Calculated properties

compound	system	theory	remark	result
low-density amorphous InGaZnO4 (5.24 g/cm³)	O atom (bonded to 3 In; 3.39 Å from the defect) at an O vacancy (charge 0; the missing O was bonded to 3 In and 1 Zn; nearest metals In at 1.5 Å, In at 2.0 Å, Zn at 2.8 Å, In at 2.8 Å and In at 3.3 Å)	LAK on r2SCAN geometries	such values missed their lab check; a learned potential made the glass	C_Q(¹⁷O) 4.98 MHz
a-In–Ga–Zn–O with cation ratio In:Ga:Zn = 3:1:1	O atom (of a hydroxyl; neighbours In at 2.27 Å (which has 6 O), In at 2.28 Å (6 O), In at 2.62 Å (6 O); H at 0.972 Å; 0.97 Å from the defect) at interstitial H (charge +1; as a hydroxyl; nearest metals In at 2.6 Å, In at 2.6 Å, In at 3.0 Å, Ga at 3.2 Å and In at 3.8 Å)	LAK on r2SCAN geometries	such values missed their lab check; a learned potential made the glass	C_Q(¹⁷O) -6.60 MHz; asymmetry parameter η of the electric field gradient tensor 0.45
amorphous In-Ga-Zn oxide (In:Ga:Zn = 3:2:1)	O atom (bonded to 2 In and 1 Ga; 2.44 Å from the defect) at an O vacancy (charge 0; the missing O was bonded to 2 In and 1 Ga; nearest metals In at 1.8 Å, In at 2.3 Å, Ga at 2.6 Å, Ga at 3.0 Å and Ga at 3.3 Å)	HSE06 on r2SCAN geometries	such values missed their lab check; a learned potential made the glass; it may ionize in a larger cell	C_Q(¹⁷O) 5.41 MHz
Ga-Zn-O in the amorphous phase (Ga:Zn at. ratio 1:2)	O atom (bonded to 2 Ga and 2 Zn; 3.49 Å from the defect) at interstitial H (charge +1; as a hydroxyl; nearest metals Zn at 2.3 Å, Ga at 2.4 Å, Ga at 2.8 Å, Zn at 3.0 Å and Zn at 3.1 Å)	HSE06 on r2SCAN geometries	such values missed their lab check; a learned potential made the glass; includes a lasting rearrangement of the glass	C_Q(¹⁷O) 4.00 MHz
a-In–Ga–Zn–O with cation ratio In:Ga:Zn = 1:2:1	O atom (bonded to 2 Ga and 1 Zn; 3.22 Å from the defect) at an O vacancy holding two H (charge +2; as one H on metal and a hydroxyl; the missing O was bonded to 1 Ga and 3 Zn; nearest metals Zn at 1.8 Å, Zn at 1.9 Å, Zn at 2.1 Å, Ga at 2.4 Å and In at 3.4 Å)	LAK on r2SCAN geometries	such values missed their lab check; a learned potential made the glass	C_Q(¹⁷O) 4.65 MHz
In-Ga-O in the amorphous phase (In:Ga at. ratio 2:1)	O atom (bonded to 3 In and 1 Ga at 1.88 to 2.50 Å), defect-free, quenched sample 2	DFT (r2SCAN)	such values missed their lab check; a learned potential made the glass	C_Q(¹⁷O) -1.65 MHz; asymmetry parameter η of the electric field gradient tensor 0.69
amorphous In-Ga-Zn oxide (In:Ga:Zn = 3:1:2)	O atom (bonded to 2 Ga and 1 Zn; 3.29 Å from the defect) at an O vacancy (charge 0; the missing O was bonded to 2 In and 1 Ga; nearest metals In at 1.7 Å, In at 2.3 Å, Ga at 2.4 Å, Ga at 3.1 Å and Zn at 3.5 Å)	HSE06 on r2SCAN geometries	such values missed their lab check; a learned potential made the glass; it may ionize in a larger cell	C_Q(¹⁷O) 5.83 MHz
In-Ga-O in the amorphous phase (In:Ga at. ratio 1:1)	O atom (bonded to 1 In and 2 Ga at 1.87 to 2.24 Å), defect-free, quenched sample 3	LAK on r2SCAN geometries	such values missed their lab check; a learned potential made the glass	C_Q(¹⁷O) 5.16 MHz
a-In–Ga–Zn–O with cation ratio In:Ga:Zn = 5:1:3	O atom (bonded to 2 In and 2 Zn; 3.96 Å from the defect) at an O vacancy (charge +2; the missing O was bonded to 3 In and 1 Zn; nearest metals Zn at 2.1 Å, In at 2.5 Å, In at 2.8 Å, In at 2.9 Å and Zn at 3.2 Å)	HSE06 on r2SCAN geometries	such values missed their lab check; a learned potential made the glass; includes a lasting rearrangement of the glass	C_Q(¹⁷O) 1.41 MHz
amorphous In-Zn oxide (In:Zn = 1:2)	O atom (bonded to 2 In and 2 Zn; 3.54 Å from the defect) at an O vacancy holding one H (charge -1; as H on metal; the missing O was bonded to 1 In and 3 Zn; nearest metals In at 1.9 Å, Zn at 1.9 Å, Zn at 2.3 Å, Zn at 2.4 Å and Zn at 3.6 Å)	HSE06 on r2SCAN geometries	such values missed their lab check; a learned potential made the glass; it may ionize in a larger cell; metals trap two of the electrons, and in HSE06 such forms are almost never as stable as charge +1	C_Q(¹⁷O) -1.75 MHz
amorphous In-Zn oxide (In:Zn = 1:1)	O atom (bonded to 2 In and 2 Zn; 3.08 Å from the defect) at an O vacancy holding two H (charge +2; as one H on metal and a hydroxyl; the missing O was bonded to 2 In and 1 Zn; nearest metals Zn at 1.9 Å, In at 2.0 Å, In at 2.3 Å, In at 3.2 Å and In at 3.4 Å)	DFT (r2SCAN)	such values missed their lab check; a learned potential made the glass	C_Q(¹⁷O) -3.02 MHz; asymmetry parameter η of the electric field gradient tensor 0.28
amorphous In-Ga-Zn oxide (In:Ga:Zn = 1:4:1)	O atom (bonded to 3 Ga; 3.65 Å from the defect) at interstitial H (charge -1; as a hydroxyl; nearest metals Ga at 2.4 Å, Zn at 2.6 Å, In at 2.8 Å, In at 2.9 Å and Ga at 3.2 Å)	LAK on r2SCAN geometries	such values missed their lab check; a learned potential made the glass; metals trap two of the electrons, and in HSE06 such forms are almost never as stable as charge +1	C_Q(¹⁷O) 3.69 MHz